DFT results

Mg in place of one Si atom 2.6 Å below the Si-terminated MnP-type RhSi(011) surface, axes b < a < c by r²SCAN+rVV10 on rescaled rev-vdW-DF2 geometries (remark: the same calculation in rev-vdW-DF2 missed its lab check on pure metals) => substitution energy (Mg taken from solid Mg, Si returned to solid Si) 1.34 eV, segregation energy (from the like site 4.2 Å deep, negative if this site is favored) -0.30 eV
Ti substituting for one Mo atom at a depth of 4.1 Å in Si-terminated Mo3Si(110) by BEEF-vdW on rescaled rev-vdW-DF2 geometries (remark: the same calculation in rev-vdW-DF2 missed its lab check on pure metals) => substitution energy (Ti taken from solid Ti, Mo returned to solid Mo) -0.77 eV
Cl-substituted PtSi(011) (Si-terminated, one Si → Cl, site depth 5.1 Å), axes b < a < c by RPBE on rescaled rev-vdW-DF2 geometries (remark: the same calculation in rev-vdW-DF2 missed its lab check on pure metals) => substitution energy (Cl taken from gaseous HCl minus ½ H2, Si returned to solid Si) 3.48 eV
N substituting for one Nb atom at a depth of 1.2 Å in Si-terminated NbSi2(10-12), N relaxes off the site by RPBE on rescaled rev-vdW-DF2 geometries (remark: the same calculation in rev-vdW-DF2 missed its lab check on pure metals) => substitution energy (N taken from gaseous NH3 minus 3/2 H2, Nb returned to solid Nb) 3.55 eV, segregation energy (from the like site 4.1 Å deep, negative if this site is favored) -1.87 eV
Ru-substituted Pd(100) (one host atom replaced in the top layer) by rev-vdW-DF2 (remark: this method missed its lab check on pure metals; magnetic, but relaxed without spin) => substitution energy (Ru taken from solid Ru, Pd returned to solid Pd) 1.05 eV, segregation energy (from the like site 3.9 Å deep, negative if this site is favored) 0.62 eV
Si-terminated tetragonal MoSi2(112) surface with one Si atom at 4.4 Å depth replaced by Pt by BEEF-vdW on rescaled rev-vdW-DF2 geometries (remark: the same calculation in rev-vdW-DF2 missed its lab check on pure metals) => substitution energy (Pt taken from solid Pt, Si returned to solid Si) 2.26 eV
P in place of one Ni atom 1.6 Å below the Ni/Si-terminated NiSi(010) surface, axes b < a < c, P relaxes off the site by r²SCAN+rVV10 on rescaled rev-vdW-DF2 geometries (remark: the same calculation in rev-vdW-DF2 missed its lab check on pure metals; a host atom moved far off its site; metastable, as the impurity lies over 1 eV lower away from the site) => substitution energy (P taken from gaseous PH3 minus 3/2 H2, Ni returned to ferromagnetic solid Ni) 1.78 eV, segregation energy (from the like site 5.0 Å deep, negative if this site is favored) -1.24 eV
I in place of one Al atom in the top plane of the Al-terminated Al3Ti(110) surface, I relaxes off the site by rev-vdW-DF2 (remark: this method missed its lab check on pure metals) => substitution energy (I taken from gaseous HI minus ½ H2, Al returned to solid Al) -0.69 eV, segregation energy (from the like site 5.4 Å deep, negative if this site is favored) -2.34 eV
B-substituted ScSi(010) (Sc-terminated, one Sc → B, site depth 2.6 Å), axes c < a < b, B relaxes off the site by r²SCAN+rVV10 on rescaled rev-vdW-DF2 geometries (remark: the same calculation in rev-vdW-DF2 missed its lab check on pure metals; metastable, as a structure with a displaced host atom lies over 1 eV lower) => substitution energy (B taken from gaseous BH3 minus 3/2 H2, Sc returned to solid Sc) 3.48 eV
one Cl atom filling a monovacancy 2.5 Å beneath the Mo(111) surface by RPBE on rescaled rev-vdW-DF2 geometries (remark: the same calculation in rev-vdW-DF2 missed its lab check on pure metals) => substitution energy (Cl taken from gaseous HCl minus ½ H2, Mo returned to solid Mo) 4.70 eV, segregation energy (from the like site 5.2 Å deep, negative if this site is favored) 0.09 eV
one Si atom filling a monovacancy 1.2 Å beneath the Rh(110) surface by BEEF-vdW on rescaled rev-vdW-DF2 geometries (remark: the same calculation in rev-vdW-DF2 missed its lab check on pure metals) => substitution energy (Si taken from solid Si, Rh returned to solid Rh) -1.72 eV, segregation energy (from the like site 5.2 Å deep, negative if this site is favored) -0.37 eV
Zn-substituted Ir(100) (one host atom replaced in the top layer) by rev-vdW-DF2 (remark: this method missed its lab check on pure metals; the real surface reconstructs, unlike this one) => substitution energy (Zn taken from solid Zn, Ir returned to solid Ir) -0.92 eV, segregation energy (from the like site 3.8 Å deep, negative if this site is favored) -0.98 eV
δ-Ni2Si(100) slab with one atom of its terminating Ni plane replaced by Cl, axes b < a < c, Cl relaxes off the site by rev-vdW-DF2 (remark: this method missed its lab check on pure metals; the clean slab may be magnetic; metastable, as the impurity lies lower away from the site) => substitution energy (Cl taken from gaseous HCl minus ½ H2, Ni returned to ferromagnetic solid Ni) -0.56 eV
Pt substituting for one Ta atom at a depth of 4.2 Å in Si-terminated TaSi2(10-12) by BEEF-vdW on rescaled rev-vdW-DF2 geometries (remark: the same calculation in rev-vdW-DF2 missed its lab check on pure metals) => substitution energy (Pt taken from solid Pt, Ta returned to solid Ta) 1.73 eV
Ti-substituted IrSi(011) (Si-terminated, one Si → Ti, site depth 4.5 Å), axes b < a < c by RPBE on rescaled rev-vdW-DF2 geometries (remark: the same calculation in rev-vdW-DF2 missed its lab check on pure metals; a whole plane shifted sideways, so it may depend on the slab's size) => substitution energy (Ti taken from solid Ti, Si returned to solid Si) 0.28 eV
Sb-substituted W(100) (one host atom replaced in the top layer) by rev-vdW-DF2 (remark: this method missed its lab check on pure metals) => substitution energy (Sb taken from gaseous SbH3 minus 3/2 H2, W returned to solid W) -3.44 eV, segregation energy (from the like site 4.6 Å deep, negative if this site is favored) -4.51 eV